Relaxed structures from a DFT study of a Si dangling bond (backed by two Si and one O) near the interface of HfO2/SiO2 on Si(001) (model 2)

They can include metastable forms and reference structures, such as a clean host or a free molecule. Learned potentials proposed many of the starting structures, and made any amorphous part.

A reaction's end (H5Hf33O130Si122, charge -1), relaxed in r2SCAN:
290
Lattice="10.8885 0 0 0 10.8885 0 -0.2638 -0.329 39.0348" pbc="T T T"
O 7.954 7.998 0.173
O 2.745 8.073 0.227
O 2.674 2.578 0.325
Si 7.354 1.638 0.632
Si 1.654 6.9 0.585
Si 9.027 9.185 0.552
Si 1.579 1.435 0.731
Si 8.971 3.451 0.708
Si 6.844 6.893 0.668
Si 3.843 9.197 0.726
Si 3.747 3.717 0.791
Si 10.78 8.031 1.728
Si 5.464 2.533 1.851
Si 10.777 2.551 1.939
Si 8.028 5.25 1.901
Si 2.672 10.735 2.031
Si 8.097 10.77 2.032
Si 2.62 5.32 2.057
Si 5.369 8.043 2.065
Si 9.462 6.649 3.196
Si 4.092 1.213 3.308
Si 6.697 3.929 3.319
Si 1.206 3.955 3.337
Si 1.221 9.348 3.259
Si 9.531 1.166 3.37
Si 4.025 6.638 3.39
Si 6.699 9.444 3.389
Si 2.662 2.589 4.63
Si 8.113 2.566 4.647
Si 8.112 8.016 4.625
Si 5.364 5.265 4.724
Si 10.763 5.327 4.679
Si 2.608 8.015 4.655
Si 10.846 10.699 4.717
Si 5.351 10.763 4.759
Si 1.33 1.208 6.021
Si 6.76 1.235 6.044
Si 9.43 3.939 6.042
Si 1.268 6.662 6.035
Si 6.745 6.656 6.02
Si 3.961 9.368 6.05
Si 9.448 9.363 6.044
Si 3.984 3.927 6.065
Si 5.406 2.588 7.387
Si 10.837 2.576 7.366
Si 2.612 5.295 7.409
Si 8.082 5.307 7.403
Si 5.349 7.997 7.383
Si 10.817 8.028 7.395
Si 2.648 10.744 7.418
Si 8.082 10.733 7.404
Si 4.075 1.197 8.715
Si 9.46 1.222 8.738
Si 9.454 6.675 8.735
Si 1.276 3.923 8.783
Si 6.731 3.954 8.784
Si 3.981 6.656 8.781
Si 1.27 9.388 8.777
Si 6.714 9.35 8.752
Si 2.707 2.553 10.046
Si 8.13 2.599 10.118
Si 5.341 5.289 10.147
Si 10.772 5.291 10.099
Si 8.084 7.995 10.097
Si 5.364 10.71 10.098
Si 10.758 10.718 10.121
Si 2.625 8.04 10.156
Si 1.325 1.196 11.333
Si 6.766 1.18 11.402
Si 4 3.887 11.496
Si 9.429 4.002 11.526
Si 1.208 6.657 11.461
Si 6.722 6.661 11.487
Si 9.394 9.345 11.512
Si 4.003 9.408 11.528
Si 0.618 3.197 12.225
Si 2.569 -0.093 12.801
Si 5.44 2.497 12.767
Si 2.561 5.26 12.77
Si 8 10.702 12.838
Si 8.017 5.302 12.907
Si 10.726 7.963 12.868
Si 5.419 8.052 12.853
H 10.413 1.757 13.473
Si 4.006 6.633 14.04
Si 3.978 1.261 14.122
Si 1.244 9.363 14.128
Si 6.722 3.82 14.239
Si 9.383 1.022 14.264
Si 1.453 3.866 14.308
Si 9.343 6.643 14.341
Si 6.662 9.447 14.339
Si 4.972 4.94 15.305
Si 2.824 8.153 15.341
Si 10.545 4.884 15.374
Si 3.436 3.142 15.456
Si 8.335 2.641 15.555
Si 10.614 10.426 15.552
Si 4.873 10.521 15.557
Si 8.263 8.373 15.713
O 9.443 3.79 15.885
O 3.856 9.286 15.944
O 9.543 9.308 16.135
O 2.117 7.383 16.602
H 0.364 0.172 16.74
H 5.284 5.323 16.715
O 0.334 5.345 16.775
O 5.061 0.375 17.02
O 7.985 1.929 16.991
O 3.876 2.74 17.033
O 7.508 8.249 17.201
Si 1.182 6.459 17.508
Si 4.655 1.66 17.934
O 0.087 7.414 18.221
Si 7.591 1.422 18.471
O 7.591 10.667 18.508
O 2.11 5.614 18.553
Si 7.567 9.054 18.607
O 6.067 1.989 18.707
O 3.881 7.426 19.113
O 3.558 1.467 19.158
O 8.875 8.548 19.447
O 4.168 9.946 19.449
O 6.329 8.511 19.548
O 8.645 1.987 19.581
Si 10.359 7.901 19.608
Si 3.05 6.173 19.72
Si 4.756 8.524 19.91
Si 3.631 0.324 20.262
O 4.149 5.15 20.284
O 0.548 8.794 20.356
O 9.988 6.577 20.548
O 10.472 3.775 20.602
Si 9.648 2.367 20.822
O 6.763 5.797 20.77
O 2.007 6.57 20.934
O 2.23 -0.136 20.996
O 10.732 1.123 21.015
Si 5.405 5.106 21.298
O 4.575 0.696 21.51
O 4.264 8.348 21.47
O 5.574 3.558 21.693
Hf 8.26 6.725 21.65
Hf 1.95 8.509 21.75
O 6.991 10.482 21.743
Hf 0.241 5.244 21.821
Si 1.014 0.538 21.951
O 8.789 2.422 22.212
O 9.118 8.65 22.25
Si 5.695 0.233 22.533
O 6.831 7.962 22.647
Si 7.712 9.362 22.683
O 0.679 10.022 22.743
O 9.172 5.459 22.779
O 5.078 5.751 22.817
O 1.649 1.602 22.943
O 0.568 7.363 23.006
O -0.011 3.757 23.113
O 2.051 5.029 23.148
O 6.088 1.501 23.481
Hf 5.404 3.537 23.63
Hf 4.925 7.72 23.628
O 2.922 8.204 23.562
O 5.398 9.995 23.7
Hf 9.112 3.329 23.934
Hf 1.624 3.207 24.143
Hf 10.369 8.867 24.058
O 8.141 10.055 24.085
O 3.687 2.79 24.327
O 7.199 3.993 24.292
Hf 1.961 6.566 24.49
O 8.951 7.727 25.01
Hf 6.691 0.372 25.237
O -0.123 2.414 25.228
O 3.824 6.531 25.188
O 8.268 1.858 25.282
O 6.152 7.502 25.296
O 0.658 5.231 25.383
O 0.078 10.26 25.447
O 0.662 7.836 25.65
O 5.218 4.337 25.881
O 9.103 4.485 25.935
Hf 9.974 6.343 26.146
O 5.84 1.92 26.18
O 2.056 3.339 26.162
Hf 9.809 0.834 26.3
Hf 3.92 2.682 26.434
Hf 7.177 3.582 26.408
Hf 7.492 8.543 26.474
O 5.72 10.004 26.453
O 8.218 10.472 26.559
Hf 5.172 6.259 26.758
Hf 0.232 3.711 27.039
O 3.313 0.885 27.204
Hf 1.221 9.449 27.17
O 3.099 8.724 27.289
O 6.857 5.222 27.536
O 8.956 7.54 27.51
O 9.73 2.33 27.695
O 0.058 0.054 27.903
O -0.157 5.556 27.891
O 6.246 7.748 27.866
Hf 4.516 10.072 28.145
O 3.821 6.11 28.241
O 7.253 2.786 28.316
O 3.854 3.382 28.342
O 1.117 2.693 28.534
O 0.754 8.057 28.514
O 6.461 10.069 29.1
Hf 2.835 1.722 29.159
Hf 2.731 7.615 29.245
O 2.363 10.218 29.192
Hf 9.926 7.125 29.313
O 4.641 0.829 29.381
Hf 10.485 1.374 29.457
Hf 7.168 4.482 29.53
O 8.61 0.716 29.623
Hf 6.614 1.256 29.567
O 4.423 8.566 29.666
O 8.875 5.437 29.755
Hf 6.376 8.08 29.919
Hf 4.106 4.663 30.003
O 5.902 5.987 29.996
O 8.516 8.38 30.108
O 5.668 3.16 30.267
O 1.431 1.236 30.525
O 2.691 5.955 30.504
O 2.905 3.169 30.825
O 10.492 10.414 30.797
O 10.464 2.838 31.049
O -0.161 6.443 31.015
O 1.866 8.205 31.054
Hf 1.626 10.174 31.188
Hf 8.513 10.281 31.244
O 7.85 3.8 31.378
O 7.029 1.092 31.504
Hf 9.698 4.715 31.578
O 6.749 9.202 31.678
Hf 1.363 2.701 32.034
O 3.379 10.403 32.048
O 4.935 4.694 32.142
Hf 1.561 6.521 32.247
Hf 6.157 2.849 32.327
O 0.809 4.577 32.479
O 5.414 7.384 32.553
O 1.116 0.709 32.919
O 4.731 1.582 32.917
Si 4.759 5.983 33.141
Si 6.181 8.71 33.127
O 8.851 10.331 33.214
Si 4.192 0.119 33.295
O 9.008 5.394 33.279
O 3.198 6.252 33.346
O 0.594 7.614 33.577
O 5.272 9.881 33.767
O 7.408 8.412 34.15
O 6.599 3.332 34.177
Si 1.661 0.908 34.432
O 1.588 2.608 34.371
O 5.633 5.766 34.47
O 3.149 0.331 34.559
Si 8.55 9.527 34.591
Si 9.255 5.155 34.848
O 10.2 3.82 34.985
Si 0.055 7.653 35.086
Si 6.417 4.55 35.202
O 9.922 8.907 35.211
Si 0.809 3.571 35.521
O 10.057 6.37 35.513
O 0.75 0.394 35.644
O 1.643 4.909 35.741
O 7.892 4.997 35.689
O 7.898 10.388 35.813
O 1.353 7.552 36.087
O 5.497 4.26 36.492
Si 1.947 6.174 36.738
O 0.738 2.668 36.855
O 3.565 6.184 36.907
Si 0.226 1.131 37.006
O 9.514 1.089 37.076
Si 8.345 -0.019 37.294
Si 4.696 5.191 37.544
O 7.115 0.682 38.104
O 1.159 5.887 38.137
O 8.996 9.65 38.162
O 0.851 0.458 38.322
H 9.072 3.507 38.352
O 5.773 6.068 38.367
O 3.935 4.123 38.458
H 4.206 9.464 38.551

A reaction's end (H5Hf33O130Si122, charge -1), relaxed in r2SCAN:
290
Lattice="10.8885 0 0 0 10.8885 0 -0.2638 -0.329 39.0348" pbc="T T T"
O 7.951 7.98 0.18
O 2.746 8.056 0.238
O 2.665 2.568 0.336
Si 7.353 1.621 0.634
Si 1.653 6.885 0.588
Si 9.024 9.168 0.552
Si 1.575 1.417 0.731
Si 8.973 3.431 0.717
Si 6.841 6.874 0.673
Si 3.846 9.179 0.733
Si 3.745 3.704 0.79
Si 10.778 8.014 1.728
Si 5.462 2.517 1.849
Si 8.028 5.231 1.904
Si 10.772 2.523 1.954
Si 2.672 10.718 2.031
Si 8.093 10.751 2.034
Si 2.619 5.304 2.061
Si 5.369 8.024 2.076
Si 9.463 6.63 3.198
Si 4.092 1.196 3.308
Si 1.208 3.934 3.339
Si 6.695 3.909 3.319
Si 1.22 9.329 3.258
Si 9.519 1.139 3.386
Si 4.023 6.62 3.399
Si 6.7 9.425 3.396
Si 2.663 2.566 4.634
Si 8.115 7.995 4.629
Si 8.097 2.544 4.66
Si 5.365 5.242 4.728
Si 10.763 5.305 4.678
Si 2.605 7.999 4.661
Si 10.842 10.666 4.723
Si 5.349 10.746 4.761
Si 1.327 1.181 6.019
Si 9.429 3.917 6.039
Si 1.266 6.639 6.037
Si 6.749 6.635 6.021
Si 6.743 1.214 6.066
Si 3.989 3.902 6.071
Si 9.45 9.329 6.06
Si 3.963 9.353 6.052
Si 10.828 2.544 7.364
Si 5.381 2.562 7.427
Si 2.626 5.284 7.407
Si 8.082 5.279 7.406
Si 5.356 7.982 7.378
Si 10.813 7.981 7.423
Si 2.637 10.719 7.425
Si 8.086 10.714 7.407
Si 9.462 1.198 8.749
Si 6.718 9.334 8.75
Si 4.021 1.181 8.758
Si 1.274 3.907 8.753
Si 6.736 3.935 8.795
Si 3.994 6.642 8.776
Si 9.446 6.622 8.771
Si 1.272 9.354 8.788
Si 2.66 2.553 10.089
Si 8.142 2.585 10.136
Si 10.788 5.25 10.124
Si 5.357 5.289 10.145
Si 8.088 7.987 10.122
Si 5.368 10.696 10.106
Si 10.764 10.692 10.126
Si 2.643 8.008 10.164
Si 1.27 1.187 11.394
Si 6.776 1.163 11.407
Si 4.014 3.894 11.484
Si 1.226 6.625 11.474
Si 6.739 6.641 11.505
Si 9.406 9.337 11.531
Si 4.02 9.382 11.528
Si 9.484 3.933 11.582
Si 5.442 2.492 12.761
Si 2.607 5.268 12.792
Si 2.566 10.749 12.798
Si 0.006 2.496 12.85
Si 8.055 5.294 12.933
Si 5.436 8.042 12.877
Si 10.769 7.969 12.889
Si 8.076 10.767 12.871
Si 3.963 1.252 14.094
Si 4.007 6.633 14.086
Si 9.591 1.089 14.202
Si 6.737 3.797 14.237
Si 1.371 3.854 14.243
Si 1.185 9.435 14.175
Si 6.686 9.492 14.327
Si 9.349 6.701 14.362
Si 4.967 4.899 15.307
Si 2.788 8.194 15.329
Si 3.393 3.123 15.428
Si 10.528 4.932 15.387
Si 8.408 2.619 15.511
Si 4.879 10.539 15.54
Si 8.306 8.484 15.712
Si 10.774 10.629 15.802
O 9.414 3.854 15.897
O 3.884 9.285 15.897
O 9.538 9.466 16.073
O 2.131 7.428 16.621
H 5.266 5.248 16.728
O 0.391 5.358 16.756
O 8.027 1.903 16.94
O 5.053 0.388 17.005
O 3.813 2.723 17.002
O 7.545 8.31 17.194
Si 1.188 6.496 17.508
Si 4.651 1.683 17.906
H 0.659 2.166 17.862
H 0.756 2.837 18.173
O 0.056 7.428 18.195
Si 7.606 1.459 18.43
O 7.582 10.708 18.531
O 6.081 2.052 18.626
O 2.101 5.652 18.566
Si 7.578 9.097 18.609
O 3.898 7.438 19.115
O 3.591 1.499 19.159
O 4.165 9.964 19.441
O 6.336 8.539 19.537
O 8.874 8.575 19.464
O 8.638 2.042 19.555
Si 10.363 7.928 19.592
Si 3.056 6.196 19.726
Si 4.765 8.548 19.904
Si 3.636 0.347 20.251
O 4.145 5.157 20.281
O 0.566 8.807 20.335
O 10 6.603 20.534
O 10.483 3.799 20.602
Si 9.649 2.392 20.797
O 6.757 5.821 20.751
O 2.021 6.595 20.945
O 2.232 -0.106 20.983
O 10.721 1.139 20.994
Si 5.408 5.121 21.286
O 4.577 0.709 21.506
O 4.271 8.377 21.466
Hf 8.26 6.756 21.616
O 5.586 3.575 21.685
Hf 1.958 8.537 21.741
O 6.996 10.506 21.745
Hf 0.239 5.272 21.814
Si 1.008 0.562 21.929
O 8.794 2.444 22.193
O 9.121 8.675 22.25
Si 5.696 0.252 22.531
O 6.833 7.981 22.634
Si 7.713 9.38 22.681
O 0.679 10.046 22.727
O 9.16 5.492 22.751
O 5.08 5.766 22.807
O 1.632 1.633 22.922
O 0.572 7.385 23.002
O -0.022 3.803 23.125
O 2.054 5.046 23.145
O 6.084 1.521 23.481
Hf 5.401 3.561 23.62
Hf 4.929 7.737 23.617
O 2.927 8.222 23.557
O 5.397 10.013 23.698
Hf 9.102 3.34 23.92
Hf 10.374 8.882 24.046
Hf 1.618 3.225 24.134
O 8.131 10.063 24.093
O 3.686 2.808 24.319
O 7.195 4.01 24.288
Hf 1.966 6.583 24.482
O 8.959 7.742 25.003
Hf 6.685 0.387 25.234
O -0.127 2.427 25.217
O 3.828 6.546 25.18
O 8.265 1.872 25.274
O 6.156 7.516 25.285
O 0.669 5.249 25.387
O 0.08 10.275 25.437
O 0.666 7.853 25.646
O 5.217 4.352 25.877
O 9.105 4.5 25.926
Hf 9.978 6.356 26.138
O 5.839 1.934 26.185
O 2.051 3.342 26.156
Hf 9.808 0.847 26.29
Hf 3.919 2.7 26.424
Hf 7.177 3.595 26.403
O 5.717 10.017 26.448
Hf 7.501 8.559 26.456
O 8.216 10.49 26.559
Hf 5.175 6.276 26.749
Hf 0.23 3.722 27.03
O 3.315 0.902 27.202
Hf 1.217 9.456 27.158
O 3.098 8.741 27.281
O 6.857 5.234 27.532
O 8.96 7.554 27.501
O 9.729 2.339 27.688
O 0.058 0.064 27.895
O -0.162 5.567 27.888
O 6.255 7.762 27.852
Hf 4.513 10.089 28.138
O 3.825 6.13 28.235
O 7.256 2.8 28.313
O 3.852 3.402 28.335
O 1.113 2.708 28.53
O 0.756 8.065 28.508
O 6.462 10.086 29.095
Hf 2.837 1.743 29.151
Hf 2.733 7.635 29.24
O 2.364 10.219 29.19
Hf 9.929 7.133 29.304
O 4.639 0.844 29.38
Hf 10.487 1.383 29.448
Hf 7.168 4.495 29.524
O 8.61 0.73 29.624
Hf 6.614 1.269 29.561
O 4.429 8.581 29.658
O 8.873 5.449 29.754
Hf 6.383 8.095 29.899
Hf 4.107 4.682 29.995
O 5.904 6.003 29.992
O 8.523 8.396 30.097
O 5.666 3.175 30.262
O 1.435 1.248 30.517
O 2.693 5.971 30.499
O 2.903 3.188 30.818
O 10.493 10.427 30.794
O 10.466 2.849 31.044
O -0.163 6.451 31.012
O 1.864 8.215 31.053
Hf 1.629 10.185 31.178
Hf 8.514 10.289 31.238
O 7.849 3.808 31.374
O 7.021 1.1 31.501
Hf 9.696 4.722 31.573
O 6.755 9.198 31.673
Hf 1.365 2.711 32.026
O 3.38 10.409 32.045
O 4.937 4.708 32.139
Hf 1.559 6.528 32.24
Hf 6.153 2.86 32.318
O 0.806 4.585 32.478
O 5.397 7.398 32.569
O 1.117 0.719 32.912
O 4.72 1.6 32.91
Si 4.751 5.991 33.145
Si 6.179 8.72 33.122
O 8.851 10.334 33.212
Si 4.193 0.132 33.288
O 9.007 5.395 33.28
O 3.189 6.248 33.35
O 0.594 7.614 33.581
O 5.284 9.904 33.758
O 7.405 8.415 34.147
O 6.598 3.335 34.173
Si 1.662 0.912 34.426
O 1.585 2.611 34.373
O 5.623 5.766 34.476
O 3.15 0.337 34.556
Si 8.549 9.526 34.586
Si 9.251 5.156 34.848
O 10.194 3.819 34.991
Si 0.052 7.651 35.087
Si 6.413 4.551 35.198
O 9.919 8.906 35.211
Si 0.804 3.568 35.522
O 10.054 6.368 35.516
O 0.751 0.394 35.639
O 1.639 4.905 35.745
O 7.887 4.999 35.689
O 7.898 10.384 35.813
O 1.348 7.548 36.095
O 5.497 4.254 36.492
Si 1.942 6.169 36.739
O 0.733 2.664 36.857
O 3.56 6.177 36.915
Si 0.228 1.124 37.002
O 9.516 1.077 37.083
Si 8.346 -0.031 37.293
Si 4.691 5.179 37.544
O 7.117 0.668 38.108
O 1.156 5.878 38.14
O 8.991 9.635 38.164
O 0.853 0.449 38.319
H 9.083 3.486 38.363
O 5.764 6.052 38.379
O 3.93 4.106 38.455
H 4.213 9.443 38.559

A reaction's end (H5Hf33O130Si122, charge -1), relaxed in HSE06:
290
Lattice="10.8885 0 0 0 10.8885 0 -0.2638 -0.329 39.0348" pbc="T T T"
O 7.955 7.968 0.207
O 2.732 8.058 0.28
O 2.673 2.563 0.367
Si 1.644 6.887 0.627
Si 9.02 9.16 0.577
Si 1.582 1.413 0.75
Si 7.357 1.617 0.666
Si 6.84 6.869 0.693
Si 8.969 3.423 0.755
Si 3.75 3.699 0.818
Si 3.839 9.175 0.762
Si 10.77 8.011 1.761
Si 5.463 2.509 1.875
Si 8.023 5.227 1.93
Si 10.774 2.514 1.974
Si 2.617 5.296 2.082
Si 5.367 8.017 2.093
Si 2.668 10.714 2.057
Si 8.09 10.741 2.056
Si 9.46 6.622 3.22
Si 4.092 1.189 3.328
Si 6.692 3.902 3.34
Si 1.216 9.325 3.281
Si 9.519 1.129 3.399
Si 1.207 3.925 3.356
Si 4.023 6.61 3.414
Si 6.697 9.417 3.413
Si 2.662 2.559 4.646
Si 8.11 7.987 4.643
Si 8.097 2.534 4.669
Si 5.36 5.234 4.742
Si 10.761 5.294 4.692
Si 2.604 7.987 4.669
Si 10.836 10.661 4.74
Si 5.347 10.735 4.775
Si 1.323 1.174 6.026
Si 9.427 3.905 6.047
Si 1.267 6.628 6.045
Si 6.745 6.625 6.029
Si 6.743 1.204 6.074
Si 3.984 3.894 6.081
Si 3.963 9.334 6.057
Si 9.444 9.321 6.07
Si 10.828 2.537 7.371
Si 5.376 2.55 7.426
Si 2.625 5.276 7.416
Si 8.077 5.266 7.405
Si 5.356 7.968 7.389
Si 10.81 7.97 7.42
Si 2.629 10.697 7.414
Si 8.082 10.704 7.416
Si 4.006 1.16 8.735
Si 9.461 1.188 8.749
Si 1.268 3.902 8.76
Si 6.727 3.928 8.789
Si 3.994 6.63 8.787
Si 9.437 6.616 8.76
Si 1.271 9.337 8.783
Si 6.717 9.324 8.76
Si 2.66 2.53 10.071
Si 8.137 2.579 10.121
Si 10.782 5.261 10.113
Si 8.083 7.963 10.127
Si 5.337 10.68 10.089
Si 10.766 10.676 10.118
Si 5.357 5.27 10.15
Si 2.637 7.997 10.164
Si 1.273 1.166 11.383
Si 6.749 1.155 11.36
Si 4.01 3.858 11.466
Si 1.254 6.588 11.476
Si 6.723 6.635 11.515
Si 9.431 9.305 11.522
Si 4.027 9.351 11.528
Si 9.474 3.944 11.554
Si 0.013 2.524 12.799
Si 5.458 2.491 12.751
Si 2.665 5.259 12.782
Si 8.009 10.706 12.785
Si 2.6 10.759 12.788
Si 8.049 5.29 12.928
Si 10.794 7.931 12.9
Si 5.351 7.952 12.897
Si 9.373 1.242 14.031
Si 3.983 1.26 14.091
Si 1.377 3.857 14.208
Si 6.656 3.875 14.246
Si 3.763 6.779 14.151
Si 1.229 9.426 14.156
Si 6.651 9.444 14.263
Si 9.357 6.689 14.361
Si 4.862 5.023 15.223
Si 3.407 3.152 15.395
Si 10.538 4.913 15.374
Si 10.538 10.65 15.35
Si 8.306 2.698 15.505
Si 4.934 10.546 15.519
Si 8.276 8.48 15.659
O 9.405 3.847 15.866
O 4.025 9.244 15.913
Si 2.453 8.782 16.018
O 9.493 9.523 15.976
H 0.258 0.46 16.515
H 5.215 5.262 16.659
O 2.168 7.305 16.672
O 0.394 5.28 16.764
O 8.044 1.896 16.918
O 5.122 0.43 16.966
O 3.829 2.735 16.971
H 1.928 9.683 17.093
O 7.58 8.331 17.168
Si 1.182 6.405 17.539
Si 4.68 1.705 17.869
O 0.035 7.349 18.195
Si 7.617 1.462 18.413
O 7.599 10.71 18.523
O 6.102 2.073 18.608
O 2.081 5.563 18.607
Si 7.582 9.098 18.591
O 3.614 1.475 19.11
O 3.901 7.378 19.084
O 4.116 9.918 19.378
O 8.661 2.03 19.533
O 6.318 8.544 19.491
O 8.869 8.556 19.451
Si 10.353 7.895 19.579
Si 3.064 6.146 19.721
Si 4.745 8.519 19.852
Si 3.641 0.316 20.196
O 4.161 5.124 20.282
O 0.565 8.775 20.305
O 9.989 6.592 20.546
O 10.487 3.779 20.587
Si 9.655 2.377 20.789
O 6.769 5.797 20.753
O 2.237 -0.112 20.945
O 2.033 6.568 20.934
O 10.737 1.131 20.986
Si 5.422 5.093 21.283
O 4.604 0.658 21.436
O 4.247 8.358 21.412
Hf 8.259 6.732 21.628
O 5.604 3.551 21.685
Hf 1.974 8.51 21.7
Hf 0.239 5.243 21.806
O 7.007 10.489 21.799
Si 1.025 0.542 21.909
O 8.799 2.421 22.179
O 9.094 8.678 22.3
Si 5.662 0.208 22.526
O 6.808 7.938 22.611
O 9.168 5.459 22.743
Si 7.665 9.336 22.73
O 0.7 10.019 22.698
O 5.082 5.731 22.802
O 1.647 1.597 22.918
O 0.579 7.351 22.98
O -0.019 3.765 23.107
O 2.043 5.013 23.138
O 6.014 1.476 23.491
O 2.914 8.178 23.514
Hf 5.397 3.564 23.615
Hf 4.915 7.731 23.609
O 5.314 9.952 23.648
Hf 9.103 3.319 23.909
Hf 10.418 8.836 24.02
Hf 1.608 3.192 24.127
O 7.976 9.949 24.196
O 3.681 2.833 24.33
O 7.195 3.979 24.279
Hf 1.974 6.553 24.464
O 8.986 7.703 24.962
O -0.137 2.409 25.208
O 3.827 6.564 25.183
Hf 6.654 0.414 25.256
O 8.261 1.855 25.263
O 6.15 7.529 25.265
O 0.671 5.231 25.383
O 0.039 10.239 25.43
O 0.679 7.826 25.616
O 5.227 4.397 25.865
O 9.103 4.487 25.906
O 2.035 3.321 26.15
Hf 9.99 6.34 26.128
O 5.829 1.987 26.179
Hf 9.802 0.835 26.297
Hf 3.927 2.779 26.424
Hf 7.179 3.618 26.399
Hf 7.55 8.581 26.372
O 5.682 10.063 26.448
O 8.199 10.518 26.588
Hf 5.189 6.325 26.757
Hf 0.22 3.707 27.024
O 3.089 8.829 27.227
Hf 1.188 9.417 27.156
O 3.351 1.012 27.284
O 6.854 5.247 27.532
O 9.003 7.591 27.46
O 9.74 2.323 27.687
O 6.331 7.797 27.803
O 0.079 0.064 27.886
O 10.687 5.537 27.877
Hf 4.48 10.164 28.139
O 7.252 2.82 28.313
O 3.869 3.545 28.329
O 3.848 6.244 28.255
O 1.111 2.739 28.545
O 0.758 8 28.478
O 6.463 10.156 29.076
Hf 2.907 1.935 29.188
O 2.33 10.036 29.225
Hf 9.93 7.126 29.293
Hf 2.73 7.753 29.285
O 4.612 0.871 29.449
Hf 10.527 1.384 29.455
Hf 7.171 4.513 29.524
Hf 6.614 1.294 29.579
O 4.483 8.633 29.622
O 8.625 0.785 29.669
O 8.869 5.466 29.77
Hf 6.436 8.167 29.828
Hf 4.143 4.824 30.014
O 5.945 6.064 29.983
O 8.568 8.453 30.064
O 5.654 3.229 30.262
O 1.523 1.268 30.5
O 2.725 6.074 30.531
O 2.902 3.312 30.82
O 10.513 10.503 30.818
O 10.504 2.853 31.048
O -0.156 6.441 31.004
O 1.815 8.244 31.111
Hf 1.646 10.212 31.205
Hf 8.533 10.33 31.264
O 7.854 3.807 31.362
O 7.003 1.123 31.517
Hf 9.703 4.721 31.579
O 6.796 9.175 31.668
Hf 1.391 2.742 32.033
O 4.968 4.787 32.137
O 3.388 10.396 32.085
Hf 6.141 2.9 32.316
Hf 1.55 6.541 32.266
O 0.799 4.594 32.49
O 5.338 7.471 32.66
O 1.156 0.768 32.926
O 4.666 1.66 32.86
Si 6.188 8.767 33.13
Si 4.742 6.034 33.183
O 8.857 10.356 33.236
Si 4.206 0.182 33.285
O 9.013 5.368 33.293
O 3.171 6.227 33.377
O 0.58 7.597 33.617
O 5.352 10.009 33.738
O 6.555 3.339 34.182
O 7.403 8.449 34.161
Si 1.693 0.95 34.445
O 1.597 2.642 34.401
O 5.616 5.776 34.503
O 3.184 0.387 34.57
Si 8.551 9.545 34.607
Si 9.243 5.147 34.864
O 10.196 3.823 35.023
Si 0.035 7.646 35.117
Si 6.393 4.551 35.215
O 9.916 8.912 35.226
O 10.022 6.373 35.535
O 0.783 0.41 35.648
Si 0.803 3.576 35.555
O 7.876 4.976 35.693
O 1.625 4.914 35.79
O 7.906 10.394 35.841
O 1.324 7.544 36.13
O 5.481 4.261 36.51
Si 1.927 6.175 36.782
O 0.734 2.663 36.88
Si 0.247 1.119 37.018
O 3.544 6.175 36.96
O 9.539 1.057 37.104
Si 8.356 -0.033 37.323
Si 4.685 5.18 37.572
O 7.135 0.675 38.138
O 1.14 5.888 38.179
O 8.988 9.629 38.193
O 0.875 0.449 38.333
H 9.071 3.474 38.399
O 5.763 6.049 38.4
O 3.945 4.101 38.489
H 4.198 9.436 38.583
